{"compound": "the gas-phase ligand exchange MoCl5 + SiH2Cl2 → MoHCl4 + SiHCl3", "method": "PW6B95-D3(BJ)//ωB97X-D3(BJ) (ωB97X-V for some structures)", "remark": "not checked against measurements", "ΔH‡(298 K) relative to separated reactants on the doublet surface [kJ mol⁻¹]": 36.0}
{"compound": "the gas-phase silylation HfI4 + Si2H6 → Hf(SiH3)I3 + SiH3I", "method": "r²SCAN-D4//ωB97X-D3(BJ)", "remark": "not checked against measurements", "enthalpic barrier at 298 K from infinitely separated reactants along the singlet reaction path [kJ mol⁻¹]": 140.3}